Calculated properties

rVV10 run on Bi₂Te₃ (space group Pnma, No. 62), two-dimensional crystal, 1 monolayer finished: E_f = -0.05 eV per atom
DFT (LDA) run on HfZrTiTe₃Se₃ (space group Cm, No. 8) (remark: doubtful: it includes the strain energy of another functional's geometry) finished: E_f = -1.01 eV per atom
PET-OMat-S (machine-learned potential) run on Li₂CaY₃S₆ (space group C2/m, No. 12) finished: E_f = -1.95 eV per atom
BEEF-vdW run on Cu₃O (space group P-31m, No. 162) finished: E_f = -0.22 eV per atom
rev-vdW-DF2 run on Sb2SSeTe (space group P21/m) finished: E_f = -0.24 eV per atom
DFT (LDA) run on SrCuGe (space group P6₃/mmc, No. 194) (remark: doubtful: it includes the strain energy of another functional's geometry) finished: E_f = -0.42 eV per atom
DFT-HSE06 run on TaRh₄Al₅ (space group P4/mmm, No. 123) (remark: doubtful: it includes the strain energy of another functional's geometry) finished: E_f = -1.14 eV per atom
rev-vdW-DF2 run on ordered MoS₀.₅Te₁.₅ (space group Pm, No. 6) finished: E_f = -0.42 eV per atom
PET-OMat-S (machine-learned potential) run on Pt₃TeSe₃S₂ (space group Cm, No. 8) (remark: doubtful: it includes the strain energy of another functional's geometry) finished: E_f = -0.36 eV per atom
DFT-r2SCAN run on Mn4Rh4CoIr3Si4 (space group P-43m) finished: E_f = -0.65 eV per atom
DFT-r2SCAN run on Ti₂Ta₂Pt₄Al₃Cu₅ (space group Fmm2, No. 42) finished: E_f = -0.44 eV per atom
DFT-PBEsol run on Sr₆S₅Se (space group C2/m, No. 12) finished: E_f = -2.18 eV per atom
DFT-r2SCAN run on Hf₄Ti₃CN₆ (space group R3m, No. 160) finished: E_f = -1.79 eV per atom
DFT-r2SCAN run on Hf₂ZrNbN₄ (space group I-4m2, No. 119) finished: E_f = -1.71 eV per atom
PET-MAD-S 1.6 (machine-learned potential) run on ordered In₀.₅Al₀.₅P (space group Cm, No. 8) finished: E_f = -0.54 eV per atom
MACE-MPA-0 (machine-learned potential) run on ordered Sb₂Se₀.₅Te₂.₅ (space group Imm2, No. 44) finished: E_f = -0.04 eV per atom
DFT-HSE06 run on Sr₄ZnIn₃ (space group P4/mmm, No. 123) (remark: doubtful: it includes the strain energy of another functional's geometry) finished: E_f = -0.37 eV per atom
mBEEF run on RhPtGe₂ (space group Pmn2₁, No. 31) (remark: doubtful: it includes the strain energy of another functional's geometry) finished: E_f = -0.68 eV per atom
MACE-MPA-0 (machine-learned potential) run on CoNi₂Sn₄ (space group C2/m, No. 12) finished: E_f = -0.18 eV per atom
MS1 run on ordered HfSe₀.₅S₀.₅Te (space group C2/m, No. 12) (remark: doubtful: it includes the strain energy of another functional's geometry) finished: E_f = -1.14 eV per atom
rev-vdW-DF2 run on ordered Hf₀.₈Zr₀.₂S₀.₂Se₁.₈ (space group Cm, No. 8) finished: E_f = -1.39 eV per atom
DFT-PBEsol run on AgAu₃In (space group C2/c, No. 15) finished: E_f = -0.12 eV per atom
DFT (LDA) run on Si₄GeCSn₂ (space group Pm, No. 6) (remark: doubtful: it includes the strain energy of another functional's geometry) finished: E_f = 0.36 eV per atom
DFT-HSE06 run on Sn₂Te₅ (space group C2/m, No. 12) finished: E_f = -0.10 eV per atom
BEEF-vdW run on MgHf₅N₆ (space group C2/m, No. 12) (remark: doubtful: it includes the strain energy of another functional's geometry) finished: E_f = -1.61 eV per atom
LAK run on InAl2P2As (space group Cm) (remark: doubtful: it includes the strain energy of another functional's geometry) finished: E_f = -0.61 eV per atom
r²SCAN+rVV10 run on K₂LiScCl₆ (space group I4/m, No. 87) finished: E_f = -2.40 eV per atom
DFT-PBEsol run on BaCuSbTe₃ (space group P2₁/m, No. 11) finished: E_f = -0.63 eV per atom
r²SCAN+rVV10 run on CuNiO₂ (space group I4₁22, No. 98) finished: E_f = -0.92 eV per atom
DFT-HSE06 run on Zr₅TiN₆ (space group P-6, No. 174) (remark: doubtful: it includes the strain energy of another functional's geometry) finished: E_f = -1.52 eV per atom
BEEF-vdW run on MnRh₆Cd₃In₂ (space group Cmmm, No. 65) (remark: doubtful: it includes the strain energy of another functional's geometry) finished: E_f = -0.21 eV per atom
OFR2 run on CSn₂Pb (space group Pmn2₁, No. 31) (remark: doubtful: it includes the strain energy of another functional's geometry) finished: E_f = 0.62 eV per atom